Calculations on hexagonal Zr4Al3 (P6/mmm, hexagonal) (0.2 at.% excess Al) with r2SCAN + dilute-defect thermodynamics (remark: this method missed its lab check on diffusion in compounds; a lower path may exist) yield an effective activation energy at 300 °C of diffusion by the Al vacancy, formation plus migration (along c) of 9.81 eV, an effective activation energy at 300 °C of diffusion by the Al interstitial, formation plus migration (along c) of 4.52 eV and an effective activation energy at 300 °C of diffusion by the Zr interstitial, formation plus migration (along c) of 6.50 eV.

With PBEsol + dilute-defect thermodynamics, we obtain for monoclinic Al8Mo3 (C2/m, monoclinic) (0.2 at.% excess Al, cell with β = 101°) (remark: the same calculation in r2SCAN missed its lab check on diffusion in compounds) an effective activation energy at 300 °C of diffusion by the Al vacancy, formation plus migration (along b) of 3.25 eV and an effective activation energy at 300 °C of diffusion by the Al interstitial, formation plus migration (along b) of 3.39 eV.

Calculations on Al5Mo (R-3c) (0.2 at.% excess Mo) with RPBE + dilute-defect thermodynamics (remark: the same calculation in r2SCAN missed its lab check on diffusion in compounds) yield an effective activation energy at 300 °C of diffusion by the Al vacancy, formation plus migration (along c) of 1.01 eV, an effective activation energy at 300 °C of diffusion by the Al antisite-vacancy pair, formation plus migration (along c) of 9.79 eV and an effective activation energy at 300 °C of diffusion by the Mo antisite-vacancy pair, formation plus migration (along c) of 2.42 eV.

With r2SCAN + dilute-defect thermodynamics, we obtain for cubic Al2Lu (Fd-3m, cubic) (0.2 at.% excess Lu) (remark: this method missed its lab check on diffusion in compounds) an effective activation energy at 300 °C of diffusion by the Al vacancy, formation plus migration of 1.98 eV, an effective activation energy at 300 °C of diffusion by the Lu vacancy, formation plus migration of 3.97 eV, an effective activation energy at 300 °C of diffusion by the Al antisite-vacancy pair, formation plus migration of 7.98 eV, an effective activation energy at 300 °C of diffusion by the Lu antisite-vacancy pair, formation plus migration of 2.03 eV, an effective activation energy at 300 °C of diffusion by the divacancy, formation plus migration of 4.74 eV and an effective activation energy at 300 °C of diffusion by the Al interstitial, formation plus migration of 4.89 eV.

With RPBE + dilute-defect thermodynamics, we obtain for monoclinic CuAl (C2/m, monoclinic) (0.2 at.% excess Al, cell with β = 125°) (remark: the same calculation in r2SCAN missed its lab check on diffusion in compounds) an effective activation energy at 300 °C of diffusion by the Al vacancy, formation plus migration (along c) of 1.88 eV, an effective activation energy at 300 °C of diffusion by the Cu vacancy, formation plus migration (along c) of 1.23 eV, an effective activation energy at 300 °C of diffusion by the Al interstitial, formation plus migration (along c) of 1.58 eV and an effective activation energy at 300 °C of diffusion by the Cu interstitial, formation plus migration (along c) of 2.04 eV.

With PBEsol + dilute-defect thermodynamics, we obtain for Al3Lu (Pm-3m) (0.2 at.% excess Lu) (remark: the same calculation in r2SCAN missed its lab check on diffusion in compounds) an effective activation energy at 300 °C of diffusion by the Al vacancy, formation plus migration of 1.74 eV, an effective activation energy at 300 °C of diffusion by the Lu antisite-vacancy pair, formation plus migration of 1.80 eV and an effective activation energy at 300 °C of diffusion by the Al interstitial, formation plus migration of 2.72 eV.

With r2SCAN + dilute-defect thermodynamics, we obtain for tetragonal Re2Al (I4/mmm, tetragonal) (0.2 at.% excess Al) (remark: this method missed its lab check on diffusion in compounds) an effective activation energy at 300 °C of diffusion by the Al vacancy, formation plus migration (in the basal plane) of 7.05 eV, an effective activation energy at 300 °C of diffusion by the Al antisite-vacancy pair, formation plus migration (in the basal plane) of 3.75 eV and an effective activation energy at 300 °C of diffusion by the Re antisite-vacancy pair, formation plus migration (in the basal plane) of 9.79 eV.

With r2SCAN + dilute-defect thermodynamics, we obtain for tetragonal Al4Ca (I4/mmm, tetragonal) (0.2 at.% excess Ca) (remark: this method missed its lab check on diffusion in compounds) an effective activation energy at 300 °C of diffusion by the Al vacancy, formation plus migration (along c) of 0.65 eV, an effective activation energy at 300 °C of diffusion by the Ca antisite-vacancy pair, formation plus migration (along c) of 2.37 eV and an effective activation energy at 300 °C of diffusion by the Al interstitial, formation plus migration (along c) of 3.14 eV.